Within r²SCAN, ScCoP (Pnma) is found to have an elastic shear modulus of 102 GPa and an E of 252 GPa.
Within r²SCAN, CuHgSI (Pna21) is found to have a formation enthalpy of -0.29 eV/atom.